* Ag2AlAsS4 in P1, (001) in-plane biaxial strain of +0.8%: PBEsol ΔE vs. the undeformed cell 0.411 meV/atom, mean biaxial stress (tension positive) 0.388 GPa
* MgZn2SeTe2 in P3m1, +1.2% uniaxial strain parallel to [0001]: MS-PBEl ΔE vs. the undeformed cell 0.659 meV/atom, uniaxial stress (+ tensile, − compressive) 0.617 GPa
* GaAlB2Sb4 in Pmm2, (001) in-plane biaxial strain of +3%: PBEsol ΔE vs. the undeformed cell 14.30 meV/atom, mean biaxial stress (tension positive) 3.273 GPa
* Cu2ZnGeTe4 in I-4, -2% uniaxial strain along [100]: SevenNet-l3i5 (machine-learned potential) ΔE vs. the undeformed cell 1.044 meV/atom, uniaxial stress (+ tensile, − compressive) -0.586 GPa
* CuC2N3 in Cmcm, (010) in-plane biaxial strain of -1%: rVV10 (remark: doubtful: it relaxed to a cell whose proportions differ from the given one's by over 8%) ΔE vs. the undeformed cell 0.420 meV/atom, mean biaxial stress (tension positive) -0.418 GPa
* In2GaAlP4 in Pm, -1% uniaxial strain parallel to [010]: PBEsol ΔE vs. the undeformed cell 0.746 meV/atom, uniaxial stress (+ tensile, − compressive) -1.053 GPa
* RbKAuAs in P21/m, -1.5% biaxial strain in the (010) plane: r2SCAN ΔE vs. the undeformed cell 2.021 meV/atom, mean biaxial stress (tension positive) -0.705 GPa
* Cs4TlBr5 in I4, (001) in-plane biaxial strain of +0.5%: PBEsol ΔE vs. the undeformed cell 0.232 meV/atom, mean biaxial stress (tension positive) 0.166 GPa
* wurtzite CdTe, +1% uniaxial strain parallel to [0001]: PBEsol ΔE vs. the undeformed cell 0.474 meV/atom, uniaxial stress (+ tensile, − compressive) 0.562 GPa
* CuAu-ordered InGaP2 in P-4m2, +0.5% uniaxial strain parallel to [001]: r2SCAN ΔE vs. the undeformed cell 0.123 meV/atom, uniaxial stress (+ tensile, − compressive) 0.400 GPa
* Ba2HFI2 in P-4m2, +1.6% uniaxial strain along [110], other dimensions held: LDA ΔE vs. the undeformed cell 1.344 meV/atom, uniaxial stress (+ tensile, − compressive) 1.155 GPa
* Mg2Cd3S3Se2 in R3m, (0001) in-plane biaxial strain of +3%: PBEsol ΔE vs. the undeformed cell 12.71 meV/atom, mean biaxial stress (tension positive) 2.645 GPa
* chalcopyrite CuTlTe2, (001) in-plane biaxial strain of -1%: PET-MAD-S 1.6 (machine-learned potential) ΔE vs. the undeformed cell 0.931 meV/atom, mean biaxial stress (tension positive) -0.470 GPa
* Li2AgBiBr6 in R3, (0001) in-plane biaxial strain of +3%: r2SCAN ΔE vs. the undeformed cell 6.009 meV/atom, mean biaxial stress (tension positive) 1.119 GPa
* Ga4NP2As in I-42m, shear strain of +5.4% between the [110] and [001] directions: LDA ΔE vs. the undeformed cell 12.84 meV/atom, τ_shear 4.299 GPa
* BaSr5Si2O10 in Fmm2, -3.6% biaxial strain in the (001) plane: PET-OMAD-S (machine-learned potential) ΔE vs. the undeformed cell 19.94 meV/atom, mean biaxial stress (tension positive) -6.356 GPa